Within r2SCAN+rVV10, ThPbF₆ (space group P2/c) is found to have an average Pb Bader charge of 1.65 e, an average Th Bader charge of 3.04 e and an average F Bader charge of -0.78 e.